First-principles data

- γ-InSe, Moᵢ defect: r2SCAN+rVV10 (remark: the spin is unsure; a lower state may be missing; this charge state isn't settled) on-site magnetic moment of Mo in the +3 charge state, integrated over the PAW sphere 2.54 μ_B, on-site magnetic moment of Mo in the +2 charge state, integrated over the PAW sphere 3.02 μ_B, on-site magnetic moment of Mo in the +1 charge state, integrated over the PAW sphere 3.39 μ_B
- zinc-blende CdS, Moᵢ defect: r²SCAN (remark: the spin is unsure; a lower state may be missing) on-site magnetic moment of Mo in the +2 charge state, integrated over the PAW sphere 3.12 μ_B, on-site magnetic moment of Mo in the +1 charge state, integrated over the PAW sphere 3.50 μ_B